compound; space group; system; theory; result
NiCu2Sn4; C2/m, No. 12; -; GGA-PBEsol; theoretical band gap 0.00 eV
B2 VRu; Pm-3m, No. 221; Li substitutional on vanadium (Li_V), 1 in 16; r²SCAN; "a-axis lattice constant 2.979 Å; mean dopant–neighbour distance over the 8 closest atoms 2.596 Å; lattice volume change on a per-atom basis -0.690 %"